Calculated properties

transition-state theory with Eckart tunneling on CCSD(T)//ωB97X-D3(BJ) run on protolytic elimination of HF from RuOF₃I + HI to form RuOF₂I₂ in the gas phase (remark: the same calculation in ωB97M-V missed its lab check on rates; its basis overbinds saddles with such heavy atoms, so the barrier is probably too low) finished: log10 k at 100 °C (high-pressure limit, k in cm³ molecule⁻¹ s⁻¹) = -17.4, log10 k at 200 °C (high-pressure limit, k in cm³ molecule⁻¹ s⁻¹) = -16.6, log10 k at 300 °C (high-pressure limit, k in cm³ molecule⁻¹ s⁻¹) = -16.1, log10 k at 400 °C (high-pressure limit, k in cm³ molecule⁻¹ s⁻¹) = -15.7
transition-state theory with Eckart tunneling on ωB97M-V//ωB97X-D3(BJ) run on gas-phase reaction Ru(cyclo[CHCHCHCHN])(EtCp) + Si(CH3)(OSiH3)3 → Ru(cyclo[CHCHCHCHN])(CH3) + Si(OSiH3)3(cyclo[C(CH2CH3)CHCHCHCH]), second reactant: a molecular model of a methyl; surface modeled: a low-k organosilicate (remark: not checked against measurements) finished: log10 k at 100 °C (high-pressure limit, k in cm³ molecule⁻¹ s⁻¹) = -60.9, log10 k at 200 °C (high-pressure limit, k in cm³ molecule⁻¹ s⁻¹) = -51.7, log10 k at 300 °C (high-pressure limit, k in cm³ molecule⁻¹ s⁻¹) = -45.7, log10 k at 400 °C (high-pressure limit, k in cm³ molecule⁻¹ s⁻¹) = -41.4
transition-state theory with Eckart tunneling on CCSD(T)//ωB97X-D3(BJ) run on gas-phase reaction VOCl₃ + (CH₃)₂NNH₂ → VO(CH₃N(CH₃)NH)Cl₂ + HCl (remark: the same calculation in ωB97M-V missed its lab check on rates; overstated, as the saddle lies below the reactants; its basis overbinds saddles with such heavy atoms, so the barrier is probably too low) finished: log10 k at 100 °C (high-pressure limit, k in cm³ molecule⁻¹ s⁻¹) = -13.7, log10 k at 200 °C (high-pressure limit, k in cm³ molecule⁻¹ s⁻¹) = -14.1, log10 k at 300 °C (high-pressure limit, k in cm³ molecule⁻¹ s⁻¹) = -14.4, log10 k at 400 °C (high-pressure limit, k in cm³ molecule⁻¹ s⁻¹) = -14.5
transition-state theory with Eckart tunneling on PW6B95-D3(BJ)//ωB97X-D3(BJ) run on gas-phase silylation MnCp2 + SiH4 → Mn(SiH3)Cp + CpH (remark: not checked against measurements; a ground state's spin is unsure) finished: log10 k at 100 °C (high-pressure limit, k in cm³ molecule⁻¹ s⁻¹) = -30.9, log10 k at 200 °C (high-pressure limit, k in cm³ molecule⁻¹ s⁻¹) = -27.0, log10 k at 300 °C (high-pressure limit, k in cm³ molecule⁻¹ s⁻¹) = -24.4, log10 k at 400 °C (high-pressure limit, k in cm³ molecule⁻¹ s⁻¹) = -22.5
transition-state theory with Eckart tunneling on PW6B95-D3(BJ)//ωB97X-D3(BJ) run on the gas-phase protolysis TaBr4I + HI → TaBr3I2 + HBr (remark: the same calculation in ωB97M-V missed its lab check on rates) finished: log10 k at 100 °C (high-pressure limit, k in cm³ molecule⁻¹ s⁻¹) = -16.2, log10 k at 200 °C (high-pressure limit, k in cm³ molecule⁻¹ s⁻¹) = -15.7, log10 k at 300 °C (high-pressure limit, k in cm³ molecule⁻¹ s⁻¹) = -15.4, log10 k at 400 °C (high-pressure limit, k in cm³ molecule⁻¹ s⁻¹) = -15.1
transition-state theory with Eckart tunneling on PBE0-D3(BJ)//ωB97X-D3(BJ) run on the gas-phase ligand exchange Pt(MeCp)(CH3)3 + AlCl3 → Pt(MeCp)(CH3)2Cl + Al(CH3)Cl2 (remark: not checked against measurements) finished: log10 k at 300 °C (high-pressure limit, k in cm³ molecule⁻¹ s⁻¹) = -20.7
transition-state theory with Eckart tunneling on CCSD(T)//ωB97X-D3(BJ) run on gas-phase ligand-exchange reaction GaF₃ + SiH₂I₂ → GaF₂I + SiH₂FI (remark: not checked against measurements; overstated, as the saddle lies below the reactants; its basis overbinds saddles with such heavy atoms, so the barrier is probably too low) finished: log10 k at 100 °C (high-pressure limit, k in cm³ molecule⁻¹ s⁻¹) = -9.8, log10 k at 200 °C (high-pressure limit, k in cm³ molecule⁻¹ s⁻¹) = -10.5, log10 k at 300 °C (high-pressure limit, k in cm³ molecule⁻¹ s⁻¹) = -11.2, log10 k at 400 °C (high-pressure limit, k in cm³ molecule⁻¹ s⁻¹) = -11.6
transition-state theory with Eckart tunneling on r2SCAN-D4//ωB97X-D3(BJ) run on gas-phase ligand exchange Ti(CH3)2Cp2 + Si2H6 → TiH(CH3)Cp2 + CH3SiH2SiH3 (remark: not checked against measurements) finished: log10 k at 100 °C (high-pressure limit, k in cm³ molecule⁻¹ s⁻¹) = -31.9, log10 k at 200 °C (high-pressure limit, k in cm³ molecule⁻¹ s⁻¹) = -28.5, log10 k at 300 °C (high-pressure limit, k in cm³ molecule⁻¹ s⁻¹) = -26.2, log10 k at 400 °C (high-pressure limit, k in cm³ molecule⁻¹ s⁻¹) = -24.6
transition-state theory with Eckart tunneling on CCSD(T)//ωB97X-D3(BJ) run on the gas-phase protolysis TiBr3Cl + HCl → TiBr2Cl2 + HBr (remark: the same calculation in ωB97M-V missed its lab check on rates; its basis overbinds saddles with such heavy atoms, so the barrier is probably too low) finished: log10 k at 100 °C (high-pressure limit, k in cm³ molecule⁻¹ s⁻¹) = -21.6, log10 k at 200 °C (high-pressure limit, k in cm³ molecule⁻¹ s⁻¹) = -19.7, log10 k at 300 °C (high-pressure limit, k in cm³ molecule⁻¹ s⁻¹) = -18.4, log10 k at 400 °C (high-pressure limit, k in cm³ molecule⁻¹ s⁻¹) = -17.4
transition-state theory with Eckart tunneling on r2SCAN-D4//ωB97X-D3(BJ) run on exchange reaction MoF₅(g) + Al(N(CH₃)₂)3(g) → Mo(N(CH₃)₂)F₄(g) + Al(N(CH₃)₂)2F(g) (remark: not checked against measurements; in ωB97M-V at 300 °C it's limited by collisions, so only an upper bound; a lower saddle may exist; overstated, as the saddle lies below the reactants; the pair may be trapped as a complex) finished: log10 k at 100 °C (high-pressure limit, k in cm³ molecule⁻¹ s⁻¹) = -9.6, log10 k at 200 °C (high-pressure limit, k in cm³ molecule⁻¹ s⁻¹) = -9.6, log10 k at 300 °C (high-pressure limit, k in cm³ molecule⁻¹ s⁻¹) = -9.5, log10 k at 400 °C (high-pressure limit, k in cm³ molecule⁻¹ s⁻¹) = -9.5
transition-state theory with Eckart tunneling on PW6B95-D3(BJ)//ωB97X-D3(BJ) run on protolytic elimination of HCl from MoOClI₃ + HI to form MoOI₄ in the gas phase (remark: the same calculation in ωB97M-V missed its lab check on rates; part of the path wasn't followed, so the barrier may be higher) finished: log10 k at 100 °C (high-pressure limit, k in cm³ molecule⁻¹ s⁻¹) = -18.4, log10 k at 200 °C (high-pressure limit, k in cm³ molecule⁻¹ s⁻¹) = -17.5, log10 k at 300 °C (high-pressure limit, k in cm³ molecule⁻¹ s⁻¹) = -16.9, log10 k at 400 °C (high-pressure limit, k in cm³ molecule⁻¹ s⁻¹) = -16.5
transition-state theory with Eckart tunneling on ωB97M-V//ωB97X-D3(BJ) run on protolytic elimination of HF from MoCl₂F₄ + HCl to form MoCl₃F₃ in the gas phase (remark: this method missed its lab check on rates) finished: log10 k at 100 °C (high-pressure limit, k in cm³ molecule⁻¹ s⁻¹) = -25.7, log10 k at 200 °C (high-pressure limit, k in cm³ molecule⁻¹ s⁻¹) = -23.1, log10 k at 300 °C (high-pressure limit, k in cm³ molecule⁻¹ s⁻¹) = -21.4, log10 k at 400 °C (high-pressure limit, k in cm³ molecule⁻¹ s⁻¹) = -20.2
transition-state theory with Eckart tunneling on PW6B95-D3(BJ)//ωB97X-D3(BJ) run on gas-phase oxidative addition Rh(EtCp)(CO) + CH4 → RhH(EtCp)(CH3)(CO) (remark: the same calculation in ωB97M-V missed its lab check on rates; overstated, as the saddle lies below the reactants; may be far slower at low pressure) finished: log10 k at 100 °C (high-pressure limit, k in cm³ molecule⁻¹ s⁻¹) = -11.7, log10 k at 200 °C (high-pressure limit, k in cm³ molecule⁻¹ s⁻¹) = -12.0, log10 k at 300 °C (high-pressure limit, k in cm³ molecule⁻¹ s⁻¹) = -12.1, log10 k at 400 °C (high-pressure limit, k in cm³ molecule⁻¹ s⁻¹) = -12.2
transition-state theory with Eckart tunneling on PW6B95-D3(BJ)//ωB97X-D3(BJ) run on the gas-phase protolysis AlH(CH3)2 + CH3CH(CH3)OH → AlH(CH3CH(CH3)O)(CH3) + CH4 (remark: the same calculation in ωB97M-V missed its lab check on rates; overstated, as the saddle lies below the reactants) finished: log10 k at 100 °C (high-pressure limit, k in cm³ molecule⁻¹ s⁻¹) = -12.7, log10 k at 200 °C (high-pressure limit, k in cm³ molecule⁻¹ s⁻¹) = -13.3, log10 k at 300 °C (high-pressure limit, k in cm³ molecule⁻¹ s⁻¹) = -13.6, log10 k at 400 °C (high-pressure limit, k in cm³ molecule⁻¹ s⁻¹) = -13.8
transition-state theory with Eckart tunneling on r2SCAN-D4//ωB97X-D3(BJ) run on gas-phase ligand exchange TaH3Cp2 + Zn(C2H5)2 → TaH2(C2H5)Cp2 + ZnH(C2H5) (remark: not checked against measurements; part of the path wasn't followed, so the barrier may be higher) finished: log10 k at 100 °C (high-pressure limit, k in cm³ molecule⁻¹ s⁻¹) = -27.5, log10 k at 200 °C (high-pressure limit, k in cm³ molecule⁻¹ s⁻¹) = -25.1, log10 k at 300 °C (high-pressure limit, k in cm³ molecule⁻¹ s⁻¹) = -23.6, log10 k at 400 °C (high-pressure limit, k in cm³ molecule⁻¹ s⁻¹) = -22.4
transition-state theory with Eckart tunneling on r2SCAN-D4//ωB97X-D3(BJ) run on RuOF₄ + SiH₂Cl₂ → Ru(SiH₂ClO)ClF₄ (addition, gas phase) (remark: not checked against measurements; spin-contaminated; part of the path wasn't followed, so the barrier may be higher; needs a change of spin, so may be far slower; may be far slower at low pressure; a path in another spin may be far faster) finished: base-10 logarithm of the bimolecular rate constant in cm³ molecule⁻¹ s⁻¹ for the singlet path at 100 °C in the high-pressure limit = -28.7, base-10 logarithm of the bimolecular rate constant in cm³ molecule⁻¹ s⁻¹ for the singlet path at 200 °C in the high-pressure limit = -25.7, base-10 logarithm of the bimolecular rate constant in cm³ molecule⁻¹ s⁻¹ for the singlet path at 300 °C in the high-pressure limit = -23.7, base-10 logarithm of the bimolecular rate constant in cm³ molecule⁻¹ s⁻¹ for the singlet path at 400 °C in the high-pressure limit = -22.3
transition-state theory with Eckart tunneling on r2SCAN-D4//ωB97X-D3(BJ) run on gas-phase oxidative addition Rh(hfac)(CO)₂ + CH₄ → RhH(hfac)(CH₃)(CO)₂, hfac = 1,1,1,5,5,5-hexafluoropentane-2,4-dionate, hfac: hexafluoroacetylacetonate (remark: the same calculation in ωB97M-V missed its lab check on rates; may be far slower at low pressure) finished: log10 k at 100 °C (high-pressure limit, k in cm³ molecule⁻¹ s⁻¹) = -32.8, log10 k at 200 °C (high-pressure limit, k in cm³ molecule⁻¹ s⁻¹) = -28.4, log10 k at 300 °C (high-pressure limit, k in cm³ molecule⁻¹ s⁻¹) = -25.6, log10 k at 400 °C (high-pressure limit, k in cm³ molecule⁻¹ s⁻¹) = -23.5
transition-state theory with Eckart tunneling on r2SCAN-D4//ωB97X-D3(BJ) run on homogeneous gas-phase step Co(2,4-pentanedionate)2 + O ⟶ Co(CH₃C(O)CHC(CH₂)O)(2,4-pentanedionate) + OH, acac: acetylacetonate (remark: not checked against measurements; the pair may be trapped as a complex) finished: log10 of the rate constant in cm³ molecule⁻¹ s⁻¹ (100 °C, sextet path, high-pressure limit) = -9.2, log10 of the rate constant in cm³ molecule⁻¹ s⁻¹ (200 °C, sextet path, high-pressure limit) = -9.2, log10 of the rate constant in cm³ molecule⁻¹ s⁻¹ (300 °C, sextet path, high-pressure limit) = -9.2, log10 of the rate constant in cm³ molecule⁻¹ s⁻¹ (400 °C, sextet path, high-pressure limit) = -9.1
transition-state theory with Eckart tunneling on r2SCAN-D4//ωB97X-D3(BJ) run on the gas-phase oxidative addition Mo(EtCp)2 + CH4 → MoH(EtCp)2(CH3) (remark: the same calculation in ωB97M-V missed its lab check on rates; needs a change of spin, so may be far slower; another path, which needs no crossing of spins, may set the rate; may be far slower at low pressure) finished: base-10 logarithm of the bimolecular rate constant in cm³ molecule⁻¹ s⁻¹ for the singlet path at 100 °C in the high-pressure limit = -22.2, base-10 logarithm of the bimolecular rate constant in cm³ molecule⁻¹ s⁻¹ for the singlet path at 200 °C in the high-pressure limit = -20.5, base-10 logarithm of the bimolecular rate constant in cm³ molecule⁻¹ s⁻¹ for the singlet path at 300 °C in the high-pressure limit = -19.4, base-10 logarithm of the bimolecular rate constant in cm³ molecule⁻¹ s⁻¹ for the singlet path at 400 °C in the high-pressure limit = -18.6
transition-state theory with Eckart tunneling on r2SCAN-D4//ωB97X-D3(BJ) run on the gas-phase abstraction Ni(EtCp)2 + CH3 → Ni(cyclo[C(CH2CH2)CHCHCHCH])(EtCp) + CH4 (remark: not checked against measurements; spin-contaminated) finished: log10 k at 100 °C (high-pressure limit, k in cm³ molecule⁻¹ s⁻¹) = -18.6, log10 k at 200 °C (high-pressure limit, k in cm³ molecule⁻¹ s⁻¹) = -17.8, log10 k at 300 °C (high-pressure limit, k in cm³ molecule⁻¹ s⁻¹) = -17.1, log10 k at 400 °C (high-pressure limit, k in cm³ molecule⁻¹ s⁻¹) = -16.6
transition-state theory with Eckart tunneling on r2SCAN-D4//ωB97X-D3(BJ) run on gas-phase ligand-exchange reaction ReF₆ + Al(CH₃)₂Cl → ReClF₅ + Al(CH₃)₂F (remark: not checked against measurements; overstated, as the saddle lies below the reactants; strong spin-orbit coupling is left out) finished: log10 k at 100 °C (high-pressure limit, k in cm³ molecule⁻¹ s⁻¹) = -14.8, log10 k at 200 °C (high-pressure limit, k in cm³ molecule⁻¹ s⁻¹) = -14.9, log10 k at 300 °C (high-pressure limit, k in cm³ molecule⁻¹ s⁻¹) = -15.0, log10 k at 400 °C (high-pressure limit, k in cm³ molecule⁻¹ s⁻¹) = -15.0
transition-state theory with Eckart tunneling on CCSD(T)//ωB97X-D3(BJ) run on the gas-phase protolysis SiCl2(OCH3)2 + CH3OH → SiCl(OCH3)3 + HCl (remark: the same calculation in ωB97M-V missed its lab check on rates; part of the path wasn't followed, so the barrier may be higher) finished: log10 k at 100 °C (high-pressure limit, k in cm³ molecule⁻¹ s⁻¹) = -24.0, log10 k at 200 °C (high-pressure limit, k in cm³ molecule⁻¹ s⁻¹) = -22.1, log10 k at 300 °C (high-pressure limit, k in cm³ molecule⁻¹ s⁻¹) = -20.8, log10 k at 400 °C (high-pressure limit, k in cm³ molecule⁻¹ s⁻¹) = -19.8
transition-state theory with Eckart tunneling on PW6B95-D3(BJ)//ωB97X-D3(BJ) run on protolytic elimination of HF from TaF₅ + PH₃ to form Ta(PH₂)F₄ in the gas phase (remark: the same calculation in ωB97M-V missed its lab check on rates) finished: log10 k at 100 °C (high-pressure limit, k in cm³ molecule⁻¹ s⁻¹) = -30.3, log10 k at 200 °C (high-pressure limit, k in cm³ molecule⁻¹ s⁻¹) = -26.7, log10 k at 300 °C (high-pressure limit, k in cm³ molecule⁻¹ s⁻¹) = -24.3, log10 k at 400 °C (high-pressure limit, k in cm³ molecule⁻¹ s⁻¹) = -22.5
transition-state theory with Eckart tunneling on ωB97M-V//ωB97X-D3(BJ) run on vapor-phase oxidative addition (OA) step CuCl + GeH₄ → CuH(GeH₃)Cl (remark: this method missed its lab check on rates; needs a change of spin, so may be far slower; may be far slower at low pressure; a path in another spin may be far faster) finished: base-10 logarithm of the bimolecular rate constant in cm³ molecule⁻¹ s⁻¹ for the triplet path at 100 °C in the high-pressure limit = -47.1, base-10 logarithm of the bimolecular rate constant in cm³ molecule⁻¹ s⁻¹ for the triplet path at 200 °C in the high-pressure limit = -39.4, base-10 logarithm of the bimolecular rate constant in cm³ molecule⁻¹ s⁻¹ for the triplet path at 300 °C in the high-pressure limit = -34.3, base-10 logarithm of the bimolecular rate constant in cm³ molecule⁻¹ s⁻¹ for the triplet path at 400 °C in the high-pressure limit = -30.7
transition-state theory with Eckart tunneling on r2SCAN-D4//ωB97X-D3(BJ) run on the gas-phase protolysis Si(CH3)(OCH3)3 + CH3OH → Si(OCH3)4 + CH4 (remark: the same calculation in ωB97M-V missed its lab check on rates) finished: log10 k at 100 °C (high-pressure limit, k in cm³ molecule⁻¹ s⁻¹) = -35.9, log10 k at 200 °C (high-pressure limit, k in cm³ molecule⁻¹ s⁻¹) = -31.7, log10 k at 300 °C (high-pressure limit, k in cm³ molecule⁻¹ s⁻¹) = -28.8, log10 k at 400 °C (high-pressure limit, k in cm³ molecule⁻¹ s⁻¹) = -26.8
transition-state theory with Eckart tunneling on ωB97M-V//ωB97X-D3(BJ) run on gas-phase addition MoO2Cl2 + SiH3N(CH3)2 → MoO(N(CH3)2)(SiH3O)Cl2 (remark: not checked against measurements; may be far slower at low pressure) finished: log10 k at 100 °C (high-pressure limit, k in cm³ molecule⁻¹ s⁻¹) = -19.0, log10 k at 200 °C (high-pressure limit, k in cm³ molecule⁻¹ s⁻¹) = -18.5, log10 k at 300 °C (high-pressure limit, k in cm³ molecule⁻¹ s⁻¹) = -18.1, log10 k at 400 °C (high-pressure limit, k in cm³ molecule⁻¹ s⁻¹) = -17.8
transition-state theory with Eckart tunneling on PBE0-D3(BJ)//ωB97X-D3(BJ) run on protolytic elimination of CH₃OH from HfH(CH₃O)₃ + H₂ to form HfH₂(CH₃O)₂ in the gas phase (remark: the same calculation in ωB97M-V missed its lab check on rates) finished: log10 k at 100 °C (high-pressure limit, k in cm³ molecule⁻¹ s⁻¹) = -30.5, log10 k at 200 °C (high-pressure limit, k in cm³ molecule⁻¹ s⁻¹) = -25.8, log10 k at 300 °C (high-pressure limit, k in cm³ molecule⁻¹ s⁻¹) = -23.2, log10 k at 400 °C (high-pressure limit, k in cm³ molecule⁻¹ s⁻¹) = -21.4
transition-state theory with Eckart tunneling on PW6B95-D3(BJ)//ωB97X-D3(BJ) run on gas-phase protolysis SiCl(CH3)3 + CH3C(O)OH → Si(CH3)3(OC(CH3)(O)) + HCl (remark: the same calculation in ωB97M-V missed its lab check on rates) finished: log10 k at 100 °C (high-pressure limit, k in cm³ molecule⁻¹ s⁻¹) = -28.2, log10 k at 200 °C (high-pressure limit, k in cm³ molecule⁻¹ s⁻¹) = -25.5, log10 k at 300 °C (high-pressure limit, k in cm³ molecule⁻¹ s⁻¹) = -23.7, log10 k at 400 °C (high-pressure limit, k in cm³ molecule⁻¹ s⁻¹) = -22.5
transition-state theory with Eckart tunneling on r2SCAN-D4//ωB97X-D3(BJ) run on gas-phase protolysis Pt(CH3)2Cp(OH) + H2O → Pt(CH3)Cp(OH)2 + CH4 (remark: the same calculation in ωB97M-V missed its lab check on rates; part of the path wasn't followed, so the barrier may be higher) finished: log10 k at 100 °C (high-pressure limit, k in cm³ molecule⁻¹ s⁻¹) = -34.1, log10 k at 200 °C (high-pressure limit, k in cm³ molecule⁻¹ s⁻¹) = -29.9, log10 k at 300 °C (high-pressure limit, k in cm³ molecule⁻¹ s⁻¹) = -27.1, log10 k at 400 °C (high-pressure limit, k in cm³ molecule⁻¹ s⁻¹) = -25.0
transition-state theory with Eckart tunneling on PW6B95-D3(BJ)//ωB97X-D3(BJ) run on protolytic ligand substitution of ZrCl₄(g) with HN(CH₃)₂(g) that produces Zr(N(CH₃)₂)Cl₃(g) and releases HCl(g) (remark: the same calculation in ωB97M-V missed its lab check on rates) finished: log10 k at 100 °C (high-pressure limit, k in cm³ molecule⁻¹ s⁻¹) = -21.9, log10 k at 200 °C (high-pressure limit, k in cm³ molecule⁻¹ s⁻¹) = -20.1, log10 k at 300 °C (high-pressure limit, k in cm³ molecule⁻¹ s⁻¹) = -19.0, log10 k at 400 °C (high-pressure limit, k in cm³ molecule⁻¹ s⁻¹) = -18.1
transition-state theory with Eckart tunneling on PW6B95-D3(BJ)//ωB97X-D3(BJ) run on gas-phase protolysis TaH2Cp2I + HI → TaHCp2I2 + H2 (remark: the same calculation in ωB97M-V missed its lab check on rates) finished: log10 k at 100 °C (high-pressure limit, k in cm³ molecule⁻¹ s⁻¹) = -15.9, log10 k at 200 °C (high-pressure limit, k in cm³ molecule⁻¹ s⁻¹) = -15.3, log10 k at 300 °C (high-pressure limit, k in cm³ molecule⁻¹ s⁻¹) = -14.8, log10 k at 400 °C (high-pressure limit, k in cm³ molecule⁻¹ s⁻¹) = -14.5
transition-state theory with Eckart tunneling on PW6B95-D3(BJ)//ωB97X-D3(BJ) (ωB97X-V for some structures) run on gas-phase ligand-exchange reaction MoHCl₄ + SiH₄ → MoH₂Cl₃ + SiH₃Cl (remark: not checked against measurements) finished: log10 k at 100 °C (high-pressure limit, k in cm³ molecule⁻¹ s⁻¹) = -19.4, log10 k at 200 °C (high-pressure limit, k in cm³ molecule⁻¹ s⁻¹) = -18.2, log10 k at 300 °C (high-pressure limit, k in cm³ molecule⁻¹ s⁻¹) = -17.4, log10 k at 400 °C (high-pressure limit, k in cm³ molecule⁻¹ s⁻¹) = -16.8